Simulation summary

## Cu substitution for Ni at the (101) TB in MnP-type NiSi, substitutional at a Ni site 1.8 Å from the GB plane, one solute per 1.01 nm²
DFT (r2SCAN) results
remark: not checked against measurements
ΔE_seg from a substitutional site in bulk NiSi (negative = attractive): -0.19 eV